Task: estimate the rev-vdW-DF2 result for Mo/N-terminated β-Mo2N(001) with adsorbed C2H2.
Answer: ΔE_ZPE upon adsorption 0.01 eV, net Bader charge of the adsorbate -0.97 e, work function change upon adsorption at one adsorbate per 1.08 nm² 0.03 eV and highest harmonic vibrational frequency of the adsorbate 2884 cm^-1

Q: What does rev-vdW-DF2 give for the CH3CN adsorbate on Mo(110)?
A: The ΔE_ZPE upon adsorption is 0.02 eV, the net Bader charge of the adsorbate is -1.26 e, the work function change upon adsorption at one adsorbate per 1.12 nm² is -0.30 eV and the highest harmonic vibrational frequency of the adsorbate is 3005 cm^-1.

Q: What does rev-vdW-DF2 give for the CH3C(CH3)O adsorbate on W(110)?
A: The ΔE_ZPE upon adsorption is 0 eV, the net Bader charge of the adsorbate is -0.95 e, the work function change upon adsorption at one adsorbate per 1.14 nm² is -0.57 eV and the highest harmonic vibrational frequency of the adsorbate is 3024 cm^-1.

Task: estimate the rev-vdW-DF2 result for MoOBr4 on a tetragonal MoSi2(110) surface terminated by both Mo and Si atoms.
Answer: ΔE_ZPE upon adsorption 0.01 eV, net Bader charge of the adsorbate -1.30 e, work function change upon adsorption at one adsorbate per 1.25 nm² 1.23 eV and highest harmonic vibrational frequency of the adsorbate 629 cm^-1

Q: What does rev-vdW-DF2 give for Rh(Me-amd)(CO)2 adsorbed on Al/Rh-terminated RhAl(110) (Me-amd: N,N'-dimethylacetamidinate)?
A: The ΔE_ZPE upon adsorption is 0 eV, the net Bader charge of the adsorbate is -1.16 e, the work function change upon adsorption at one adsorbate per 1.77 nm² is -0.68 eV and the highest harmonic vibrational frequency of the adsorbate is 3068 cm^-1.

Q: What does rev-vdW-DF2 give for the CHCCHCCCHCHO adsorbate on Ru(10-11)?
A: The ΔE_ZPE upon adsorption is 0.03 eV, the net Bader charge of the adsorbate is -1.42 e, the work function change upon adsorption at one adsorbate per 0.93 nm² is -0.77 eV and the highest harmonic vibrational frequency of the adsorbate is 3025 cm^-1.

Q: What does rev-vdW-DF2 give for Al(CH3CH(CH2)CH3)I2 adsorbed on Al-terminated θ-CuAl2(001)?
A: The ΔE_ZPE upon adsorption is 0 eV, the net Bader charge of the adsorbate is -1.01 e, the work function change upon adsorption at one adsorbate per 1.46 nm² is 0.12 eV and the highest harmonic vibrational frequency of the adsorbate is 2998 cm^-1.

Q: What does rev-vdW-DF2 give for CH3I on Ni/Si-terminated NiSi(111)?
A: The ΔE_ZPE upon adsorption is 0.02 eV, the net Bader charge of the adsorbate is 0.10 e, the work function change upon adsorption at one adsorbate per 1.16 nm² is -0.75 eV and the highest harmonic vibrational frequency of the adsorbate is 3107 cm^-1.

Q: What does rev-vdW-DF2 give for SiCl3OCH(CH2N(CH3)2)(CH3)/Si-terminated NiSi2(111)?
A: The ΔE_ZPE upon adsorption is 0.06 eV, the net Bader charge of the adsorbate is -0.03 e, the work function change upon adsorption at one adsorbate per 1.54 nm² is -0.67 eV and the highest harmonic vibrational frequency of the adsorbate is 3037 cm^-1.

Q: What does rev-vdW-DF2 give for SiH2Cl2/Mo3Si(110) (Si-terminated) (remark: some starts fell apart, so it may be short-lived)?
A: The ΔE_ZPE upon adsorption is -0.02 eV, the net Bader charge of the adsorbate is -0.51 e, the work function change upon adsorption at one adsorbate per 1.35 nm² is 0.34 eV and the highest harmonic vibrational frequency of the adsorbate is 1534 cm^-1.

Q: What does rev-vdW-DF2 give for the CH3CH2CH3 adsorbate on Ni(111)?
A: The ΔE_ZPE upon adsorption is -0.01 eV, the net Bader charge of the adsorbate is -0.03 e, the work function change upon adsorption at one adsorbate per 0.85 nm² is -0.37 eV and the highest harmonic vibrational frequency of the adsorbate is 2996 cm^-1.

Task: estimate the rev-vdW-DF2 result for AlH3 adsorbed on Rh(111).
Answer: ΔE_ZPE upon adsorption 0.06 eV, net Bader charge of the adsorbate 0.91 e, work function change upon adsorption at one adsorbate per 1.01 nm² -0.05 eV and highest harmonic vibrational frequency of the adsorbate 1893 cm^-1

Task: estimate the rev-vdW-DF2 result for SiHF3 adsorbed on Co/Si-terminated CoSi(100).
Answer: ΔE_ZPE upon adsorption -0.02 eV, net Bader charge of the adsorbate -0.19 e, work function change upon adsorption at one adsorbate per 1.17 nm² 0.74 eV and highest harmonic vibrational frequency of the adsorbate 1899 cm^-1

Task: estimate the rev-vdW-DF2 result for Al(C2H5)2(dmap) adsorbed on Al/Ni-terminated NiAl(110) (dmap: 1-dimethylamino-2-propoxide).
Answer: ΔE_ZPE upon adsorption 0 eV, net Bader charge of the adsorbate -0.35 e, work function change upon adsorption at one adsorbate per 1.64 nm² -0.80 eV and highest harmonic vibrational frequency of the adsorbate 3059 cm^-1

Task: estimate the rev-vdW-DF2 result for Co(acac)2 adsorbed on Al/Co-terminated CoAl(110) (acac: acetylacetonate).
Answer: ΔE_ZPE upon adsorption -0.03 eV, net Bader charge of the adsorbate -1.86 e, work function change upon adsorption at one adsorbate per 1.6 nm² -0.99 eV and highest harmonic vibrational frequency of the adsorbate 3034 cm^-1

Task: estimate the rev-vdW-DF2 result for Ru(acac)2(CO)2 adsorbed on Ru/Si-terminated CsCl-type RuSi(110) (acac: acetylacetonate).
Answer: ΔE_ZPE upon adsorption 0 eV, net Bader charge of the adsorbate -0.40 e, work function change upon adsorption at one adsorbate per 1.7 nm² -0.91 eV and highest harmonic vibrational frequency of the adsorbate 3110 cm^-1

Task: estimate the rev-vdW-DF2 result for adsorbed SiH2Cl2 on Si–Ti-terminated C54-TiSi2(131) (lattice constants ordered a < b < c) (remark: some starts fell apart, so it may be short-lived).
Answer: ΔE_ZPE upon adsorption -0.05 eV, net Bader charge of the adsorbate -0.87 e, work function change upon adsorption at one adsorbate per 1.11 nm² 0.53 eV and highest harmonic vibrational frequency of the adsorbate 2104 cm^-1

Task: estimate the rev-vdW-DF2 result for the IrCl(CO)3 adsorbate on Ir(111).
Answer: ΔE_ZPE upon adsorption -0.01 eV, net Bader charge of the adsorbate -0.40 e, work function change upon adsorption at one adsorbate per 1.03 nm² 0.03 eV and highest harmonic vibrational frequency of the adsorbate 2023 cm^-1

Q: What does rev-vdW-DF2 give for Zn(iPr-amd)(C2H5) adsorbed on Cu(111) (iPr-amd: N,N'-diisopropylacetamidinate) (remark: some starts fell apart, so it may be short-lived)?
A: The ΔE_ZPE upon adsorption is -0.01 eV, the net Bader charge of the adsorbate is -0.12 e, the work function change upon adsorption at one adsorbate per 1.41 nm² is -1.05 eV and the highest harmonic vibrational frequency of the adsorbate is 3065 cm^-1.

Task: estimate the rev-vdW-DF2 result for SiCl4 on Si-terminated tetragonal WSi2(112).
Answer: ΔE_ZPE upon adsorption 0.02 eV, net Bader charge of the adsorbate -0.04 e, work function change upon adsorption at one adsorbate per 1.24 nm² -0.09 eV and highest harmonic vibrational frequency of the adsorbate 594 cm^-1

Task: estimate the rev-vdW-DF2 result for the CH3CH2CH2CH3 adsorbate on Co(0001).
Answer: ΔE_ZPE upon adsorption -0.02 eV, net Bader charge of the adsorbate -0.05 e, work function change upon adsorption at one adsorbate per 0.85 nm² -0.50 eV and highest harmonic vibrational frequency of the adsorbate 3000 cm^-1

Task: estimate the rev-vdW-DF2 result for CpH adsorbed on Si-terminated IrSi(011) (axes b < a < c).
Answer: ΔE_ZPE upon adsorption 0.06 eV, net Bader charge of the adsorbate -1.12 e, work function change upon adsorption at one adsorbate per 1.57 nm² -0.41 eV and highest harmonic vibrational frequency of the adsorbate 3098 cm^-1

Q: What does rev-vdW-DF2 give for HfCl3 adsorbed on Hf/N-terminated HfN(100)?
A: The ΔE_ZPE upon adsorption is 0.03 eV, the net Bader charge of the adsorbate is -0.63 e, the work function change upon adsorption at one adsorbate per 1.03 nm² is 0.65 eV and the highest harmonic vibrational frequency of the adsorbate is 283 cm^-1.

Task: estimate the rev-vdW-DF2 result for adsorbed CH2CCH2 on the Ni-terminated (100) surface of δ-Ni2Si (axis convention b < a < c).
Answer: ΔE_ZPE upon adsorption 0.06 eV, net Bader charge of the adsorbate -0.29 e, work function change upon adsorption at one adsorbate per 1.05 nm² -0.40 eV and highest harmonic vibrational frequency of the adsorbate 3071 cm^-1